Ba4Ga8PSe15 in P2 by HISS (remark: doubtful) => computed largest energy gap near the Fermi level 1.413 eV
ordered Cd0.5Zn0.5S in P-4m2, neutral O_{i}, 32-atom cell by WC => computed largest energy gap near the Fermi level 1.169 eV, computed energy of the lowest unoccupied state relative to the highest occupied state 1.169 eV